First-principles data

| compound | space group | method | crystallographic density D_x [g/cm³] | energy above the convex hull of competing phases [meV/atom] | density of states at the Fermi energy [per eV per atom] |
|---|---|---|---|---|---|
| B4Fe4Pr | P4_2/n, tetragonal | r²SCAN | 6.86 | 53 | 0.43 |